| formula | symmetry | system | functional | remark | highest Γ-point phonon frequency [cm^-1] |
|---|---|---|---|---|---|
| ordered Sn0.125Si0.375Ge0.5 | P-43m | -2% biaxial strain in the (001) plane | GFN1-xTB (tight binding) | without LO-TO splitting | 346 |